DFT results

Calculations on the gas-phase electron-impact dissociative ionization e + WCl<sub>2</sub>Br<sub>3</sub> → WClBr<sub>3</sub>⁺ + Cl + 2e with ωB97M-V//ωB97X-D3(BJ) (remark: not checked against measurements) yield a thermochemical threshold energy at 0 K of 10.62 eV. Calculations on the etch step (*Si)2(*SiF)GeF + F(g) → (*Si)2GeF2 + *SiF• (F• breaking the Ge-Si dimer bond, from the Ge side; Ge in place of the reacting Si atom) on (2×1)-reconstructed Si(100) carrying one F on every dimer atom (1.18 nm² supercell) with HSE06-D3(BJ)//r2SCAN+rVV10 (remark: not checked against measurements) yield a reaction energy (from the separated reactants to the product) of -3.00 eV. Calculations on the gas-phase reaction Al(Me-amd)(C2H5)2 → AlH(Me-amd)(C2H5) + C2H4 (Me-amd: N,N'-dimethylacetamidinate) with transition-state theory on ωB97M(2)//PBE0-D3(BJ) with Lindemann falloff (remark: the same calculation in ωB97M-V missed its lab check on main-group rates) yield a log10 of the rate constant in s⁻¹ (300 °C, in 100 Pa of N2) of -6.3. Calculations on a Cl atom (in a molecule with no bond to the surface; bonded to 2 F) of intact adsorbed ClF3 on Ru(0001) slab with an ordered (2×2) overlayer of O adatoms in threefold hcp positions (¼ monolayer) (adsorption density 0.99 nm⁻²) with PBEsol ΔSCF on r2SCAN+rVV10 geometries (remark: its lab check passed, but had no case like this; partly dissociated, with a bond stretched by over 18%; at best metastable, as a reacted form is lower; a charge-transfer final state, so the main line may lie higher) yield a core-level Cl 2p3/2 binding energy (from the Fermi level, calibrated to one measured line) of 200.89 eV. Calculations on an N atom (bonded to 2 C and Si; accepting an H bond from O) of intact adsorbed SiH(NMe2)3 on amorphous InGaZnO4 with 6.9 OH per nm² (coverage 0.86 per nm²) with HSE06 ΔSCF on r2SCAN+rVV10 geometries (remark: its lab check passed, but had no case like this; one small patch, and a learned potential made the glass; the surface is metastable, as it has a lower form; at best metastable, as a reacted form is lower) yield a core-level N 1s binding energy (from the vacuum level of the adsorbate-free surface, calibrated to one measured line) of 403.36 eV. With ωB97M-V//ωB97X-D3(BJ), we obtain for the gas-phase electron-impact dissociative ionization CHCl + e⁻ → H⁺ + CCl + 2e⁻ (remark: a ground state's spin is unsure) a thermochemical threshold energy at 0 K of 16.83 eV. With LDA, we obtain for wz-GaN:Li,Si with 2.08% Li and 4.17% Si as percentages of all cation sites (zero pressure, one Ga<sub>45</sub>Si<sub>2</sub>LiN<sub>48</sub> SQS) (remark: not checked against measurements) an electromechanical coupling kt² of 1.8 %. With PBE0-D3(BJ), we obtain for gaseous SbCl2(hmds) (hmds: bis(trimethylsilyl)amido) a Sb-Cl distance (centre to ligand) of 2.366 Å, a Sb-N distance (centre to ligand) of 2.002 Å, an intrinsic atomic orbital charge on the central Sb of 1.11 e and a Bader charge on the central Sb of 1.63 e. With rev-vdW-DF2, we obtain for the reaction Ti(N(CH3)2)Cl* → TiCl* + N(CH3)2* on Al-terminated γ-TiAl(110) a Ti-N distance in the transition state (breaking bond) of 2.88 Å, a magnitude of the transition state's imaginary frequency (rigid slab) of 118 cm-1, a net Bader charge on the adsorbate in the transition state of -0.76 e and a zero-point correction to the forward barrier of -0.04 eV. With r²SCAN, we obtain for F trapped at a vacancy of Ni in Ni2Si (Pnma) (the lowest of the inequivalent Ni sites, F next to 1 Si) (remark: not checked against measurements) a binding energy of interstitial F to the vacancy (positive if they attract, without zero-point energy) of 1.96 eV and a binding energy of interstitial F to the vacancy (positive if they attract, with zero-point energy) of 1.96 eV. Calculations on the Mo interstitial in zinc-blende GaP with HSE06 (remark: a lower state may be missing; this method missed its lab check on levels) yield a zero phonon line (electron capture at charge +1) of 1.25 eV, a relaxation energy (electron capture at charge +1) of 0.16 eV, a mean phonon energy (electron capture at charge +1) of 29 meV, a lower bound on the Huang Rhys factor (electron capture at charge +1) of 5.6, a classical barrier to nonradiative capture (electron capture at charge +1) of 1.80 eV and an emission peak if radiative (electron capture at charge +1) of 1.09 eV. Calculations on monoclinic HfO<sub>2</sub> (P21/c) alloyed with Ca and Mo at 6.25% and 6.25% of the metal sites, respectively (zero pressure, one Hf<sub>28</sub>Ca<sub>2</sub>Mo<sub>2</sub>O<sub>64</sub> SQS) with HSE06 (remark: not checked against measurements) yield a calculated band gap (counting any defect levels) of 3.2 eV.